Calculated properties

compound  system  functional  remark  energy to detach one atom as an isolated adatom [eV]
Mo_3 on the (101) face of α-cristobalite SiO2, single silanol number 4.9 OH/nm²  lowest-energy geometry found, no chemical reaction with the support  PBEsol  the same calculation in r2SCAN+rVV10 missed its lab check; may include a change of the surface itself; rests on an intact structure that is metastable against reacting with the surface; the flat form isn't level  3.49